DFT results

formula  symmetry  theory  result
AuRh3La2Sb4  P-4m2, No. 115  r²SCAN  mean atoms-in-molecules (AIM) charge on La 1.60 e; mean atoms-in-molecules (AIM) charge on Rh -0.85 e; mean atoms-in-molecules (AIM) charge on Au -0.77 e; mean atoms-in-molecules (AIM) charge on Sb 0.03 e
Sr5BaS6  C2/m, No. 12  r2SCAN+rVV10 shifted to the HSE06 gap  direct optical absorption onset E_onset at 1 μm⁻¹ 3.75 eV; calculated absorption onset energy minus bandgap 0.39 eV; direct optical absorption onset E_onset at 10 μm⁻¹ 4.00 eV; α at 589 nm (direct transitions only) 0.00 per μm; maximum theoretical PV efficiency for a 0.5-micrometer-thick absorber (direct absorption only) 0.3 %